First-principles data

With r2SCAN, we obtain for tetragonal Cs2SeI4 [I4/mmm] an average electron effective mass of 0.61 m_0.

Calculations on Ba3SeO6 [R-3] with PBEsol yield an average electron effective mass of 0.61 m_0.

Calculations on orthorhombic Cu2SiS3 [Imm2] with HISS yield an average electron effective mass of 0.45 m_0.

With r2SCAN, we obtain for ScGaAl3As5 [Imm2] (remark: doubtful) an average electron effective mass of 1.49 m_0.

With TASK, we obtain for cubic Fr2LuAgBr6 [Fm-3m] an average electron effective mass of 0.33 m_0.

Calculations on cubic MgIn2ZnF6 [Fm-3m] with HISS+SOC yield an average electron effective mass of 0.42 m_0.

With r2SCAN, we obtain for orthorhombic Cs2AuI [Cmcm] an average electron effective mass of 0.76 m_0.

With r2SCAN, we obtain for monoclinic Sc2InYN4 [C2/m] an average electron effective mass of 0.43 m_0.

Calculations on rhombohedral In2Al3P4As [R3m] with HSE12s yield an average electron effective mass of 0.35 m_0.

Calculations on Rb2PdCdHgCl8 [Cm] with PBEsol (remark: doubtful) yield an average electron effective mass of 2.45 m_0.

With r2SCAN, we obtain for tetragonal YScAl2N4 [P4mm] (remark: doubtful) an average electron effective mass of 0.28 m_0.

Calculations on trigonal Mg2CdP2 [P3m1] with PBEsol yield an average electron effective mass of 0.24 m_0.

Calculations on rhombohedral KClF2 [R-3m] with PBEsol yield an average electron effective mass of 1.27 m_0.

Calculations on orthorhombic ordered Ge0.1Si0.9 [Imm2] with HLE16 (remark: doubtful) yield an average electron effective mass of 0.32 m_0.

With PBEsol+D3(BJ), we obtain for monoclinic Cs2RbKCl4 [P2/m] an average electron effective mass of 0.41 m_0.

With rev-vdW-DF2, we obtain for rhombohedral AlSiTe [R-3m] (remark: doubtful: two programs disagree under rev-vdW-DF2) an average electron effective mass of 0.48 m_0.

With PBEsol, we obtain for tetragonal Rb2NaLiTe2 [P-4m2] an average electron effective mass of 0.22 m_0.

Calculations on trigonal ScGa4AlN6 [P3m1] with PBEsol yield an average electron effective mass of 0.23 m_0.

Calculations on trigonal Cd2Hg2Se3Te [P3m1] with HSE06 (remark: doubtful: the gap is so narrow that the bands may be inverted) yield an average electron effective mass of 0.04 m_0.

Calculations on cubic CaBeGe [F-43m] with LDA yield an average electron effective mass of 0.39 m_0.

With r2SCAN, we obtain for CaSrGe [F-43m] an average electron effective mass of 0.52 m_0.

Calculations on triclinic MnHfF6 [P-1] with r2SCAN (remark: doubtful) yield an average electron effective mass of 1.86 m_0.

With SG4, we obtain for monoclinic Li2ZnBr3Cl [Cm] an average electron effective mass of 0.38 m_0.

With r2SCAN, we obtain for rhombohedral Be2Cd3STe4 [R3m] an average electron effective mass of 0.19 m_0.